{"formula": "isolated W adatom on Ta(110) with 25% Ag in the top layer", "xc": "r2SCAN+rVV10", "remark": "the added element's arrangement is assumed", "closest Ta separation at the diffusion saddle point (lowest-barrier hop) [Å]": 2.34, "adatom height at the transition state of the easiest hop, relative to the clean surface's outermost atom [Å]": 1.72, "net atomic charge from Bader analysis at the saddle of the easiest hop [e]": -0.32, "magnitude of the adatom's Hirshfeld spin moment at the transition state of the lowest-barrier hop [μB]": 0.30}